DFT results

| crystal | symmetry | system | functional | remark | result |
|---|---|---|---|---|---|
| FeNi2B3 | C2/m | - | DFT (PBE) | - | density of electronic states g(E) within roughly 0.4 eV on either side of the Fermi level 0.450 states/eV per atom; spin polarization around the Fermi energy -16.93 %; max. atomic spin moment m_s 0.746 μB |
| rhombohedral Sb (antimony) | No. 166 | starting from the P21/m structure | PBEsol+D3(BJ) | doubtful | density of electronic states g(E) within roughly 0.4 eV on either side of the Fermi level 0.424 states/eV per atom |
| monoclinic WTi3O8 | No. 8 | (001) in-plane biaxial strain of -2.4%, no out-of-plane cell relaxation | PBEsol+U | - | density of electronic states g(E) within roughly 0.4 eV on either side of the Fermi level 0.185 states/eV per atom |
| hexagonal WAsBr | No. 187 | - | PBE+D3(BJ) | - | density of electronic states g(E) within roughly 0.4 eV on either side of the Fermi level 0.517 states/eV per atom; energy difference ΔE with respect to the P63mc ordered configuration 150.3 meV/atom |
| orthorhombic WVO4 | No. 71 | - | DFT (PBEsol) | - | density of electronic states g(E) within roughly 0.4 eV on either side of the Fermi level 0.515 states/eV per atom; max. atomic spin moment m_s 1.008 μB |
| monoclinic TaNbW2 | No. 12 | C2/m-type order, 44% pairs of dissimilar atoms | WC | - | density of electronic states g(E) within roughly 0.4 eV on either side of the Fermi level 0.679 states/eV per atom |
| trigonal Hf2TaNbN4 | No. 156 | P3m1-type order, 20% pairs of dissimilar atoms | TPSS | - | density of electronic states g(E) within roughly 0.4 eV on either side of the Fermi level 0.259 states/eV per atom |
| Ti2VCN2 | C2/m | -1.5% biaxial strain in the (100) plane | DFT (PBEsol) | - | density of electronic states g(E) within roughly 0.4 eV on either side of the Fermi level 0.423 states/eV per atom; ⟨σ_∥⟩ (tension positive) -9.387 GPa |
| monoclinic SnSi2 | No. 12 | +2% strain along [001], no Poisson relaxation | SCAN | - | density of electronic states g(E) within roughly 0.4 eV on either side of the Fermi level 0.139 states/eV per atom |
| trigonal Cu3Se2Te | No. 156 | biaxial ε_∥ = -1%, (0001) plane | RPBE | - | density of electronic states g(E) within roughly 0.4 eV on either side of the Fermi level 0.356 states/eV per atom |
| monoclinic PtCo7Ge7Si | No. 8 | biaxial ε_∥ = -1%, (010) plane | r2SCAN+rVV10 | doubtful | density of electronic states g(E) within roughly 0.4 eV on either side of the Fermi level 0.514 states/eV per atom |
| monoclinic Co2GeSi | No. 4 | -1.5% strain along [001], no Poisson relaxation | revPBE | - | density of electronic states g(E) within roughly 0.4 eV on either side of the Fermi level 0.423 states/eV per atom |